[DFT-r2SCAN] GaAlP2 [P-4m2] (remark: doubtful: it includes the strain energy of another functional's geometry): enthalpy of formation = -0.63 eV/atom
[DFT (LDA)] ordered W0.5Mo0.5Se0.5Te1.5 [P3m1, No. 156], +1% (0001) biaxial strain: calculated minimum direct energy gap = 0.597 eV